DFT results

PBE+D3 gives neutral antisite gallium on the tellurium sublattice in Ga₂TeSe (No. 186) (32-atom simulation cell, with respect to the elemental phases) (remark: doubtful: it includes the strain energy of another functional's geometry) an E_f of 1.90 eV.

LAK gives a gallium-for-tin substitution in Mg₂SnSiO₆ (No. 146) (1 out of 4) a cell spin magnetic moment of 1 μ_B and a maximum local spin moment of 0.114 μ_B.

MACE-MPA-0 (machine-learned potential) predicts that KRb₂AgCr₂O₈ (No. 164) has an atomic volume of 18.3 Å3/atom.

PBE gives the (1 0 1) surface plane of L10 TiGa (No. 123) (9.1 Å thick film) (remark: doubtful: it includes the strain energy of another functional's geometry) a surface energy of 1.49 J/m2.